According to r²SCAN, fcc Ir(111) with one adsorbed O atom per cell (102 Å² surface cell) has an average Ir–O bond length between deposited atoms and the substrate of 2.04 Å.